DFT results

* bare (100) face of TiN, reaction W(CO)6 → W(CO)5* + CO* at a full inhibitor layer of aniline (bound by aniline → C6H6N* + ½ H2; 4.5 per nm²), lateral cell area: 1.78 nm²: r2SCAN+rVV10 (remark: an unconfirmed saddle) Bader charge of the reacting Ti atom at the transition state 1.88 e, Bader charge of the reacting W atom at the transition state 1.58 e, Bader charge of the reacting C atom at the transition state 1.14 e